Crystal  Space group  Case  Method  Remark  Result
α-quartz SiO<sub>2</sub>  No. 154  Si self-interstitial (Si<sub>i</sub>), overall spin moment 0 μB when the defect charge is +4, 1 μB when it is +3, metastable arrangement when it is +3  DD-r2SCAN  one charge is never the lowest (negative U); an unsure charge correction; from an extrapolated curve; such values missed their lab check  ΔE<sub>rel</sub> at q = +3, initial geometry q = +4 3.81 eV
AuCd<sub>3</sub>  No. 185  DFT-r2SCAN optimised crystal structure  r2SCAN + spin-orbit coupling + Boltzmann transport with a constant mean free path  the same calculation in r2SCAN missed its lab check  apparent carrier density 1/(e·abs(⟨R<sub>H</sub>⟩)) at 295 K 5.28 ×10²² cm⁻³; μ<sub>Hall</sub>/ℓ (T = 295 K, MFP ℓ in nm) 0.701 cm² V⁻¹ s⁻¹
dissociation of adsorbed CH<sub>3</sub>N(CH)CH<sub>3</sub> into adsorbed CH<sub>3</sub>N(C)CH<sub>3</sub> and H on the Al/Rh-terminated RhAl(110) surface  -  -  harmonic transition-state theory on RPBE//rev-vdW-DF2  -  log₁₀ of the forward rate constant k<sub>f</sub> (s⁻¹) at 200 °C 7.6; log₁₀ of the forward rate constant k<sub>f</sub> (s⁻¹) at 300 °C 8.6; log₁₀ of the forward rate constant k<sub>f</sub> (s⁻¹) at 400 °C 9.2; log10 of the reverse reaction rate per site in s⁻¹ at unit coverages and 300 °C 4.5
the reaction Al(CH3)I* → AlI* + CH3* on Al/Sc-terminated Al3Sc(111)  -  -  harmonic transition-state theory on r2SCAN+rVV10//rev-vdW-DF2  the same calculation in rev-vdW-DF2 missed its lab check on barriers  log₁₀ of the forward rate constant k<sub>f</sub> (s⁻¹) at 200 °C -0.4; log₁₀ of the forward rate constant k<sub>f</sub> (s⁻¹) at 300 °C 1.8; log₁₀ of the forward rate constant k<sub>f</sub> (s⁻¹) at 400 °C 3.3; log10 of the reverse reaction rate per site in s⁻¹ at unit coverages and 300 °C 4.9
transition state of the gas-phase ligand exchange Cu(P(CH3)3)(acac) + AlH3 → CuH(P(CH3)3) + AlH2(acac)  -  singlet path, step 2 of 2; acac: acetylacetonate  ωB97X-D3(BJ)  -  interatomic distance R(Cu-O) for the bond cleaved during the reaction 2.36 angstrom; Cu–O Mayer BO (bond cleaved in the reaction) 0.07; interatomic distance R(Al-H) for the bond cleaved during the reaction 1.72 angstrom; Al–H Mayer BO (bond cleaved in the reaction) 0.59; r(Cu–H) for the bond made in the reaction 1.75 angstrom; bond order (Mayer) of the Cu–H bond formed on going from reactants to products 0.36
tetragonal (P42/nmc) ZrO2 with Ge on 6.25% of the cation sites  -  clamped to the polar phase's (001) plane at +2% biaxial strain, in its own lowest orientation, one quasi-random Zr30Ge2O64 cell  DFT-PBEsol  not checked against measurements; the tetragonal cell is distorted, and is tetragonal only on average  short lattice constant of the pseudocubic cell 5.046 angstrom; second-longest pseudocubic lattice parameter 5.133 angstrom; longest edge of the pseudocubic cell 5.385 angstrom
S atom adsorbed on H-terminated Ru(0001) (one H per fcc hollow)  -  surface coverage 0.99 /nm²  rev-vdW-DF2  not checked against measurements  E<sub>slab</sub>+ads − E<sub>slab</sub> − E<sub>ads</sub>,free -4.30 eV
amorphous In-Ga-Zn-O (In:Ga:Zn = 1:2:1)  -  O atom (bonded to 1 In and 2 Zn at 1.90 to 2.05 Å), non-defective cell, melt-quench realization 1  HSE06 on r2SCAN geometries  such values missed their lab check; a learned potential made the glass  C_Q(¹⁷O) 4.11 MHz
wurtzite CoO(0001) with 5.7 bridging OH per nm² (a model of cobalt's native oxide)  -  inhibitor layer of pyridine (bound by pyridine → pyridine*), 1.40 nm² cell  rev-vdW-DF2//r2SCAN+rVV10  r2SCAN+rVV10 missed its lab check on layers' densities and losses; this layer may not form; this method nearly closes the oxide's gap  areal density at saturation (limit: no sites left, or further molecules bound more than 0.5 eV less strongly than the first) 2.8 molecules per nm²
tetragonal (P42/nmc) Hf0.5Zr0.5O2 with Ba on 3.12% of the cation sites and compensating vacancies on 1.56% of the O sites  -  clamped to the polar phase's (001) plane at -1% biaxial strain, in its own lowest orientation, one quasi-random Zr16Hf15BaO63 cell  r2SCAN+rVV10  the tetragonal cell is distorted, and is tetragonal only on average  average Bader charge of Ba 1.55 e; average Bader charge of Hf 2.72 e; average Bader charge of Zr 2.69 e; average Bader charge of O -1.36 e
Li<sub>2</sub>IrIn  No. 216  -  RPBE  not checked against measurements  specific Sharvin conductance, (001) plane 0.635 ×10¹⁵ S/m²; specific Sharvin conductance, (110) plane 0.611 ×10¹⁵ S/m²; specific Sharvin conductance, (111) plane 0.608 ×10¹⁵ S/m²; ballistic conductance per area, mean over all planes 0.621 ×10¹⁵ S/m²
gaseous [BaMe2]2  -  -  PBE0-D3(BJ)  -  dipole moment of the molecule, μ 0.01 D; energy of the highest occupied molecular orbital -4.84 eV; theoretical frontier orbital energy gap 3.91 eV; ZPE 346.7 kJ/mol; S°(298 K) 498 J/(mol K); harmonic ν̃ of the most intense IR band 2940 cm⁻¹
an O vacancy near the interface of amorphous SiO2 on amorphous InGaZnO4 (model 2)  -  2.1 Å into the amorphous InGaZnO4 from interface 2, total charge +1, reaction: H in the O vacancy → the vacancy + H on a nearby anion  DFT-HSE06  one path at one site in one model; an end point may not be fully relaxed; may include a change elsewhere in the stack; the end differs between HSE06 and r2SCAN; not checked against measurements  activation energy for the reverse reaction, E<sub>a</sub>,r 1.66 eV
gas-phase dissociative ionization e⁻ + Zr(NH2)3(NMe2) → Zr(NH2)2(NMe2) + NH2⁺ + 2 e⁻  -  -  r2SCAN-D4//ωB97X-D3(BJ)  not checked against measurements  thermochemical threshold at 0 K 15.08 eV
zircon-type ZrSiO<sub>4</sub>  -  N on the O site (NO), charge -1, atom: O with 1 Si at 1.64 Å and 2 Zr at 2.08 to 2.32 Å, 2.5 Å from the defect  HSE06 ΔSCF on r2SCAN geometries  such values missed their lab check  ΔE<sub>B</sub>(O 1s) relative to the perfect crystal -0.66 eV
a-InGaZnO<sub>4</sub>  -  O atom (bonded to 2 In and 1 Ga at 1.83 to 2.21 Å), non-defective cell, melt-quench realization 8  LAK on r2SCAN geometries  such values missed their lab check; a learned potential made the glass  C_Q(¹⁷O) -4.70 MHz